rev-vdW-DF2 predicts that SiFI* → SiI* + F* on the Si-terminated tetragonal WSi2(112) surface (remark: not checked against measurements) has a reaction energy for separately adsorbed reactants and products of -0.31 eV. ωB97M-V//r²SCAN+rVV10 predicts that the etch step *AlF2 + HCl(g) → *AlF2-Cl + H (on 1 N) (HCl splitting its H-Cl bond) on AlN(0001), with three F for every four top Al atoms (1.00 nm² cell) (remark: not checked against measurements; other bonds change too; the polar slab has an unscreened field; the product isn't quite the equation's) has a reaction energy with the separated reactants as the zero of energy of -0.69 eV. r²SCAN+rVV10//rev-vdW-DF2 gives cleavage of hydrogen from surface-bound AlH(CH3)2, with Al(CH3)2 and H both staying adsorbed, on RuAl(100) terminated by aluminum (remark: this method puts whole depositions too far uphill) a reaction energy for separately adsorbed reactants and products of 1.06 eV. rev-vdW-DF2 gives Co(CH2CHCH)* dissociation to Co* + CH2CHCH* over Al/Co-terminated CoAl(110) (remark: this method puts whole depositions too far uphill; the program warned about an electronic state) a reaction energy for separately adsorbed reactants and products of -0.11 eV. HSE06-D3(BJ)//r²SCAN+rVV10 predicts that the reaction MoF6 → MoF5* + F* at a full inhibitor layer of acetic acid (bound by AcOH + NH2* → C2H3O2* + NH3; 4.3 per nm²) on a-Si3N4 surface bearing 4.3 NH2 groups and 4.3 NH groups per nm² (in-plane cell area 1.16 nm²) (remark: not checked against measurements; its edge-sharing tetrahedra may be unusually reactive; one patch of a glass that a learned potential made; the slab has a lower form) has a reaction energy to the adsorbed products, relative to the separated reactants of -0.95 eV. RPBE//r²SCAN+rVV10 gives the reaction AcOH → C2H3O2* + H* (by C-H scission; AcOH = acetic acid) on clean (111) facet of Pt (in-plane cell area 1.07 nm²) (remark: not checked against measurements; its electronic state is in doubt) an E(adsorbed products) − E(separated reactants), with the surface annealed of 0.48 eV. rev-vdW-DF2 predicts that the reaction TiHF3* + H* → TiF3* + H2* on Al-terminated γ-TiAl(110) (remark: this method puts whole depositions too far uphill) has a reaction energy for separately adsorbed reactants and products of 1.17 eV. rev-vdW-DF2 predicts that the surface reaction SiCl2(CH3)2_ads → SiCl2CH3_ads + CH3_ads over Ir(111) (remark: not checked against measurements) has a reaction energy for separately adsorbed reactants and products of -1.07 eV.